DFT results

When a (211)-oriented ThB12 surface in Fm-3m, cubic is calculated with r2SCAN meta-GGA, the specific surface energy is 2.74 J m-2. We ran r2SCAN meta-GGA on a (001)-oriented Ti4GaN2 surface in Cmcm, orthorhombic and found that its specific surface energy is 2.21 J m-2. We ran r2SCAN+rVV10 on a (100)-oriented AgGaHfS4 surface in Imma, orthorhombic and found that its specific surface energy is 0.46 J m-2. When a (01-12)-oriented Tl2MgNiAl14F48 surface in R3m, rhombohedral is calculated with r2SCAN meta-GGA, the specific surface energy is 0.82 J m-2. We ran r2SCAN+rVV10 on a (0001)-oriented Sn4O3S surface in R3, rhombohedral and found that its specific surface energy is 0.41 J m-2. We ran r2SCAN meta-GGA on the (110) surface of Mg4B6O13 in I-43m and found that its specific surface energy is 1.35 J m-2. When a (10-17)-oriented ScInTeSe surface in R3m, rhombohedral is calculated with r2SCAN meta-GGA, the specific surface energy is 0.26 J m-2. We ran r2SCAN meta-GGA on the (010) surface of Ge2As3P in Cm and found that its specific surface energy is 0.64 J m-2. We ran r2SCAN meta-GGA on a (111)-oriented ZrNb13N surface in P4/mmm, tetragonal and found that its specific surface energy is 2.30 J m-2. We ran r2SCAN+rVV10 on a (001)-oriented Sr2HfTe4 surface in Pbam, orthorhombic and found that its specific surface energy is 0.52 J m-2. We ran r2SCAN meta-GGA on a (221)-oriented Li3InP2 surface in Cmce, orthorhombic and found that its specific surface energy is 0.52 J m-2. We ran r2SCAN+rVV10 on a (11-20)-oriented Nd2YIn3O9 surface in P63cm, hexagonal and found that its specific surface energy is 1.12 J m-2. We ran GGA-PBEsol on a (11-20)-oriented YCuZn4 surface in P-6m2, hexagonal and found that its specific surface energy is 1.48 J m-2. When the (210) surface of BaTaO3 in Pm-3m is calculated with r2SCAN meta-GGA, the specific surface energy is 1.32 J m-2. We ran r2SCAN meta-GGA on a (331)-oriented VRuP surface in F-43m, cubic (remark: may be polar) and found that its specific surface energy is 2.18 J m-2. When a (103)-oriented Pb4La4Ti7O24 surface in I4/mmm, tetragonal is calculated with r2SCAN meta-GGA, the specific surface energy is 1.01 J m-2.